First-principles data

## Au2Ag3Zn6, (001) film, about 10 Å thick (on the ordered crystal's own axes), with Hg for the outermost Au
HISS results
theoretical band gap: 0.00 eV

## La₂NiAl₄Ge₂(101) slab [I4/mmm], t_film = 12.4 Å
HSE06 hybrid DFT results
theoretical band gap: 0.00 eV

## Ca₃InGa(001) slab [Cmcm], t_film = 5.3 Å
HSEsol results
theoretical band gap: 0.00 eV

## CoAl₃(101̄0) slab [P3̄m1], t_film = 14.6 Å
HSE06 hybrid DFT results
theoretical band gap: 0.00 eV

## HfZr₃VN₅(110) slab [I4mm], t_film = 9.0 Å
HSE06 hybrid DFT results
remark: not the ground state
theoretical band gap: 0.00 eV

## CuSnSbSe3 [P21/m], (010) surface, 8.0 Å film
HSE06 hybrid DFT results
theoretical band gap: 0.97 eV

## LaRhPdSbAs, (100) slab, thickness ≈ 9 Å, indices referred to the ordered cell, Ir substituted for the outermost Rh
DFT (PBEsol) results
theoretical band gap: 0.00 eV

## InGa2Al3Sb6 [R3]
HSE06 hybrid DFT results
theoretical band gap: 0.95 eV

## MgV₂Ir₃(101) slab [P4/mmm], t_film = 8.2 Å
HISS results
theoretical band gap: 0.00 eV

## MgPt₃Ga₃ [R3̄]
HISS results
theoretical band gap: 0.00 eV

## Li₃LaAs₂(101̄0) slab [P3̄m1], t_film = 7.5 Å
HSE06 hybrid DFT results
theoretical band gap: 1.05 eV

## PrMnGe [P4/nmm]
HSE12 results
theoretical band gap: 0.00 eV